{"compound": "orthorhombic AcUPO₂", "space_group": "Cmcm, orthorhombic", "method": "r2SCAN", "nearest-neighbour bond length d(U–O) [Å]": 2.08, "nearest-neighbour bond length d(Ac–O) [Å]": 2.64, "nearest-neighbour bond length d(U–P) [Å]": 2.84}
{"compound": "monoclinic Ce₅B₂N₆", "space_group": "C2/m, monoclinic", "method": "r2SCAN", "atomic volume [Å^3/atom]": 14.2}
{"compound": "cubic lanthanum aluminum germanide (La₄AlGe)", "space_group": "F4̄3m, cubic", "method": "r2SCAN", "net magnetic moment μ [μB/atom]": 0.30}
{"compound": "orthorhombic scandium palladium carbide (Sc₄PdC₂)", "space_group": "Cmcm, orthorhombic", "method": "r2SCAN", "worst-axis ρ_0λ [×10⁻¹⁶ Ω m²]": 38.3, "current spin polarisation P [%]": -17}
{"compound": "orthorhombic intermetallic Ti₂IrZn", "space_group": "Cmcm, orthorhombic", "method": "r2SCAN", "unsigned on-site spin magnetic moment (Ti, w/ SOC) [μ_B]": 0.17}
{"compound": "Mn2AgAu8", "space_group": "C2/m", "method": "r2SCAN", "net magnetic moment μ [μB/atom]": 0.00}
{"compound": "hexagonal intermetallic YNiZn", "space_group": "P6̄2m, hexagonal", "method": "r2SCAN", "N(E_F) [per eV per atom]": 0.75}
{"compound": "β-NaTiP₂O₇", "method": "r2SCAN+U", "effective mass of holes in the b direction [m₀]": 5.6}
{"compound": "orthorhombic EuFeO₃", "method": "r2SCAN+U", "average QTAIM charge of Eu [e]": 2.07, "average QTAIM charge of Fe [e]": 1.89, "average QTAIM charge of O [e]": -1.32}
{"compound": "rhombohedral yttrium platinum aluminum germanide (Y₂PtAl₆Ge₄)", "space_group": "R3̄m, rhombohedral", "method": "r2SCAN", "imaginary part of the interband dielectric function at 3 eV": 17, "imaginary part of the interband dielectric function at 5 eV": 13}
{"compound": "rhombohedral rubidium thallium indium fluoride (RbTl₂In₃F₁₂)", "space_group": "R3̄m, rhombohedral", "method": "r2SCAN", "nearest-neighbour bond length d(In–F) [Å]": 2.03, "nearest-neighbour bond length d(Tl–F) [Å]": 2.53, "nearest-neighbour bond length d(Rb–F) [Å]": 2.93}
{"compound": "Ge3F8", "space_group": "P21/c", "method": "r2SCAN+rVV10 shifted to the HSE06 gap", "refractive index in the long-wavelength limit": 1.66, "optical dielectric constant": 2.74, "index of refraction at 589 nm": 1.68, "birefringence Δn at long wavelengths": 0.038, "Δn(589 nm)": 0.042, "Abbe number V_d": 39}
{"compound": "triclinic C₂₈H₂₆N₄NiO₁₀", "space_group": "P1̄, triclinic", "method": "r2SCAN+rVV10 shifted to the HSE06 gap", "refractive index in the long-wavelength limit": 1.72, "optical dielectric constant": 2.96, "index of refraction at 589 nm": 1.76, "birefringence Δn at long wavelengths": 0.238, "Δn(589 nm)": 0.269, "Abbe number V_d": 25}
{"compound": "monoclinic rubidium magnesium neptunium selenide (Rb₂MgNp₂Se₆)", "space_group": "C2/m, monoclinic", "method": "HSE06", "computed electronic band gap [eV]": 2.53}
{"compound": "orthorhombic strontium tin sulfide (Sr₂SnS₅)", "space_group": "P2₁2₁2, orthorhombic", "method": "r2SCAN", "effective mass of electrons [m₀]": 0.41}
{"compound": "tetragonal intermetallic CaSc₂Mg", "space_group": "P4mm, tetragonal", "method": "r2SCAN", "unscreened free-electron (Drude) plasma energy [eV]": 2.62, "smallest eigenvalue of the unscreened plasma frequency tensor [eV]": 2.01, "lowest-energy plasmon [eV]": 11.19, "localized surface plasmon resonance quality factor −ε_1/ε_2 at 633 nm": 0.41, "total solar absorptance of an opaque surface [%]": 40, "visible light transmission (VLT) through a 10 nm film [%]": 32}
{"compound": "tetragonal intermetallic VAl₈", "space_group": "I4/mmm, tetragonal", "method": "r2SCAN", "V 3d PDOS per atom integrated over occupied states": 4.1, "centroid of the occupied V 3d PDOS (E_F = 0) [eV]": -1.66, "Al 3p PDOS per atom integrated over occupied states": 2.1, "centroid of the occupied Al 3p PDOS (E_F = 0) [eV]": -4.30}
{"compound": "monoclinic Cu₂(AsO₄)Cl", "space_group": "P2₁/m, monoclinic", "method": "r2SCAN+U", "formation energy per atom [eV per atom]": -1.06}
{"compound": "triclinic Fe(N₂H₅)₂(SO₄)₂", "space_group": "P1̄, triclinic", "method": "r2SCAN+U+rVV10", "formation energy per atom [eV per atom]": -0.92}
{"compound": "monoclinic rubidium bismuth neptunium selenide (Rb₂BiNpSe₄)", "space_group": "P2/m, monoclinic", "method": "r2SCAN+rVV10", "formation energy per atom [eV per atom]": -1.36}
{"compound": "tetragonal cesium copper hydride (Cs₂CuH₅)", "space_group": "I4mm, tetragonal", "method": "r2SCAN", "valence-band hole effective mass within the ab plane [m₀]": 1.4, "hole eff. mass (c direction) [m₀]": 27}
{"compound": "rhombohedral manganese oxide (MnO₂)", "space_group": "R3̄m, rhombohedral", "method": "r2SCAN+U+rVV10", "saturation magnetization [T]": 1.12}
{"compound": "KScCl4", "space_group": "Pbcn", "method": "r2SCAN+rVV10", "nearest-neighbour bond length d(Sc–Cl) [Å]": 2.40, "nearest-neighbour bond length d(K–Cl) [Å]": 3.05}
{"compound": "rhombohedral potassium silver iridium chloride (KAg₂IrCl₆)", "space_group": "R3̄, rhombohedral", "method": "r2SCAN+rVV10", "energy spacing of the two uppermost valence bands [eV]": 0.01}
{"compound": "orthorhombic scandium nickel silicide (Sc₃Ni₂Si₄)", "space_group": "Pnma, orthorhombic", "method": "r2SCAN", "Sc 3d PDOS per atom integrated over occupied states": 2.0, "centroid of the occupied Sc 3d PDOS (E_F = 0) [eV]": -2.21, "Ni 3d PDOS per atom integrated over occupied states": 8.9, "centroid of the occupied Ni 3d PDOS (E_F = 0) [eV]": -2.48, "Si 3p PDOS per atom integrated over occupied states": 3.1, "centroid of the occupied Si 3p PDOS (E_F = 0) [eV]": -3.57}
{"compound": "monoclinic intermetallic Sc₃ZrIr", "space_group": "C2/m, monoclinic", "method": "r2SCAN", "Zr atomic magnetic moment μ(Zr) [μ_B]": -0.05}
{"compound": "tetragonal titanium copper phosphide (TiCu₂P)", "space_group": "I4₁/amd, tetragonal", "method": "r2SCAN", "average QTAIM charge of Ti [e]": 1.40, "average QTAIM charge of Cu [e]": 0.02, "average QTAIM charge of P [e]": -1.45}
{"compound": "BaPdCuGa2", "space_group": "P4/nmm", "method": "r2SCAN", "average QTAIM charge of Ba [e]": 1.25, "average QTAIM charge of Pd [e]": -0.68, "average QTAIM charge of Cu [e]": -0.53, "average QTAIM charge of Ga [e]": -0.02}
{"compound": "Na6TlBr8", "space_group": "Fm-3m", "method": "HSE06", "computed minimum direct band gap [eV]": 0.82}
{"compound": "monoclinic intermetallic Fe₃Pd₆Al", "space_group": "P2₁/m, monoclinic", "method": "r2SCAN", "worst-axis ρ_0λ [×10⁻¹⁶ Ω m²]": 25.7, "current spin polarisation P [%]": 70}
{"compound": "tetragonal intermetallic Tb₂Pd₂Sn", "space_group": "P4/mbm, tetragonal", "method": "r2SCAN", "principal EFG component V_zz at the Pd site [×10²¹ V/m²]": 13.2, "asymmetry parameter of the electric field gradient at Pd": 0.00, "absolute value of the nuclear quadrupole coupling constant of palladium [MHz]": 210, "Pd NQR frequency ν_NQR (highest line) [MHz]": 63.1, "principal EFG component V_zz at the Sn site [×10²¹ V/m²]": 8.88, "asymmetry parameter of the electric field gradient at Sn": 0.00}
{"compound": "orthorhombic La₃RhPd₂In₂Sn", "space_group": "Amm2, orthorhombic", "method": "r2SCAN", "nearest-neighbour bond length d(Rh–Sn) [Å]": 2.78, "nearest-neighbour bond length d(Rh–In) [Å]": 2.84, "nearest-neighbour bond length d(Pd–Sn) [Å]": 2.93, "nearest-neighbour bond length d(La–Rh) [Å]": 3.07, "nearest-neighbour bond length d(La–Pd) [Å]": 3.13}